Calculations on a sheet of PtSnVS6 (space group Cm, no. 8) (layer count 2) with rVV10 yield a cleavage energy E_cl of 0.45 J/m^2.
Calculations on Hf substituting for Ta (site 1 of 2) in Bi4Ta2O11 (space group P-1) (1 in 4) with r2SCAN yield a calculated largest energy gap near the Fermi level of 2.630 eV and a calculated highest occupied to lowest unoccupied eigenvalue gap of 0.234 eV.
With r2SCAN+D3(BJ)-ATM, we obtain for a (110)-oriented surface of SnZn2SiN4 (space group Pmn21, no. 31) (8.4 Å slab) an EA of 3.99 eV.
With r2SCAN, we obtain for substitutional Al on the Ga site (Al_Ga) in Ga2HgPo4 (space group I-42m, no. 121) (1 out of 10) an energy of substitution of -0.18 eV.
Calculations on Se substituting for Ge in LiNbO3-type ZnGeO3 (space group R3c) (1 in 8) with vdW-DF3-opt1 yield an energy of substitution of 4.22 eV.
Calculations on substitutional Cr on the Ti site (Cr_Ti) (site 2 of 2) in RuTi2HfO8 (space group Pmmm, no. 47) (1 out of 6) with r2SCAN+rVV10 (remark: not the ground state) yield a density of states N(E) averaged over approximately E_F ± 0.4 eV of 0.169 states/eV per atom, a degree of spin polarisation around E_F of -27.97 %, a total spin magnetic moment of the cell of 9.965 μ_B and a largest single-site spin moment (m_max) of 2.561 μ_B.
With EAM (force field), we obtain for Pd8Pt (space group I4/mmm, no. 139) a lowest zone-center optical phonon frequency (negative if imaginary) of 101.2 1/cm.
With PBEsol, we obtain for CoFeB2 (space group P21/c, no. 14) a calculated E_g of 0.00 eV.
With LDA, we obtain for a neutral native Al interstitial (Al_i) in AlInPSb (space group P3m1, no. 156) (36-atom cell, chemical potentials of the pure elements) (remark: doubtful: it includes the strain energy of another functional's geometry) a ΔE_f of 1.31 eV.
Calculations on neutral antisite vanadium on the Zn sublattice in ZnV2N (space group R-3m, no. 166) (28-atom cell, chemical potentials of the pure elements) with OFR2 (remark: doubtful: it includes the strain energy of another functional's geometry) yield a ΔE_f of -0.15 eV.
Calculations on a neutral Ce vacancy (21-fold site) in CeNiB4 (space group I4/mmm) (24-atom cell) with r2SCAN yield an average outward movement of the atoms coordinating the defect site of 0.004 Å and a greatest distance moved by any host atom of 0.114 Å.
With PBEsol, we obtain for neutral antisite Bi on the Eu sublattice (Bi_Eu) in Bi2EuO4Cl (space group P4/mmm, no. 123) (periodic cell with 32 atoms) a density of states N(E) averaged over approximately E_F ± 0.4 eV of 0.530 states/eV per atom, a degree of spin polarisation around E_F of 97.92 %, a total spin magnetic moment of the cell of 18 μ_B and a largest single-site spin moment (m_max) of 6.069 μ_B.
With LDA, we obtain for substitutional Ca on the Mg site (Ca_Mg) in SnMnMg (space group P4/nmm, no. 129) (1 out of 8) (remark: doubtful: it includes the strain energy of another functional's geometry) an energy of substitution of -0.64 eV.
Calculations on a (001)-oriented surface of GaPt3Fe (space group C2/c, no. 15) (6.6 Å slab) with HSE06 yield a calculated E_g of 0.00 eV.
With PET-OMat-S (machine-learned potential), we obtain for substitutional Zn on the In site (Zn_In) in InRh2Mn (space group Fm-3m, no. 225) (1 out of 8) (remark: not the ground state) an energy of substitution of 0.20 eV.
With PBEsol, we obtain for a (010)-oriented surface of InBi3S6 (space group P21/m, no. 11) (4.0 Å slab) an average nearest-neighbor distance of 2.497 Å, a z_max − z_min of the slab's atomic positions of 2.950 Å and a minimum distance between any two atoms of 2.407 Å.
Calculations on substitutional Fe on the Cu site (Fe_Cu) in wurtz-stannite CdCu2SiS4 (1 out of 8) with LDA (remark: doubtful: it includes the strain energy of another functional's geometry) yield an energy of substitution of 1.37 eV.
Calculations on a (010)-oriented surface of AuPtCa2 (space group Amm2, no. 38) (3.9 Å slab) with PBEsol yield a surface energy of 0.87 J/m^2.
Calculations on a neutral Pd vacancy (site 3 of 3) in Pd3NiSi4 (space group Pm) (32-atom cell, from the pure elements) with r2SCAN yield a ΔE_f of 2.04 eV.
Calculations on Co2Mo2W (space group I4mm, no. 107) with PBEsol yield a volume per atom of 13.4 Å^3/atom.
Calculations on Bi2S2Se (space group R-3m, no. 166) with LDA yield a volume per atom of 25.3 Å^3/atom.
Calculations on a neutral Ag monovacancy (V_Ag) in Ag2PO4 (space group I4/mmm, no. 139) (periodic cell with 28 atoms) with r2SCAN yield a density of states N(E) averaged over approximately E_F ± 0.4 eV of 0.392 states/eV per atom.
Calculations on BaInAlTe4 (space group P4/nbm) with PBEsol yield a hole conductivity effective mass (directional harmonic mean) of 0.729 m_0.
Calculations on a neutral O monovacancy (V_O) (next to 2 Nb) in Nb2TiK3O9 (space group P-3m1, no. 164) (30-atom cell, chemical potentials of the pure elements) with r2SCAN yield a ΔE_f of -0.10 eV.